Computed values

ωB97M-V//r²SCAN+rVV10 run on amorphous Al2O3 with 7.2 OH per nm², MoO2Cl2 adsorbed on a full inhibitor layer of methanesulfonic acid (bound by MeSO3H + OH* → CH3SO3* + H2O; 3.6 per nm²), less one molecule per cell,, 1.11 nm² cell (remark: not checked against measurements; includes a rearrangement of the surface; one patch of a glass that a learned potential made; the slab has a lower form) finished: energy change on adsorption of the intact molecule (negative if bound) = -1.23 eV
CCSD(T)//PBE0-D3(BJ) run on the gas-phase reaction SeH(NiPr2) → SeH(NHiPr) + propene (remark: not checked against measurements) finished: ΔH(298 K) of reaction = 66.3 kJ/mol
r²SCAN+rVV10 run on a free-standing (111) film of 5 cation layers cut from monoclinic (P21/c) ZrO2, with 4 HF taken up on each face per 49 Å² cell (remark: not checked against measurements) finished: (d_1,2 − d_bulk)/d_bulk for cation planes numbered from the surface (mean over both sides of the slab) = 0.0 %, (d_2,3 − d_bulk)/d_bulk for cation planes numbered from the surface (mean over both sides of the slab) = 0.2 %
ωB97X-D3(BJ) run on gas-phase protonolysis TS for Ga(CH3)3 + N2H4 → Ga(NH2NH)(CH3)2 + CH4, singlet path finished: length of the breaking Ga–C bond = 2.27 Å, breaking-bond Ga-C MBO = 0.51, length of the breaking H–N bond = 1.34 Å, breaking-bond H-N MBO = 0.39, length of the forming Ga–N bond = 2.00 Å, Ga–N Mayer bond order (forming bond) = 0.66